Formula, System, Theory, Remark, ⁷¹Ga NMR quadrupolar coupling parameter C_Q [MHz], EFG asymmetry parameter η
"a-InGaZnO4 (low density, 5.53 g/cc)", "Ga atom (neighbours O at 1.84, 1.86, 1.86 and 1.87 Å; nearest metal In at 3.01 Å; 2.39 Å from the defect) at interstitial H (charge +1; as a hydroxyl; nearest metals Ga at 2.4 Å, Ga at 2.5 Å, In at 2.7 Å, Ga at 2.8 Å and In at 3.5 Å)", LAK on r²SCAN geometries, such values missed their lab check; a learned potential made the glass, -16.8, 0.70